compound & symmetry & functional & softest optical mode frequency at q = 0 (negative if unstable) [1/cm] \\
\hline
HfTiNbSn & P4mm & PET-OMat-S (machine-learned potential) & 119.0 \\
CuHgInTe$_3$ & Cm & PET-OMat-S (machine-learned potential) & 27.56 \\
CoNiW$_2$P$_4$ & P-3m1 & PET-OMat-S (machine-learned potential) & 91.62 \\
ScAgAs2 & P4/nmm & PET-OMat-S (machine-learned potential) & 43.95 \\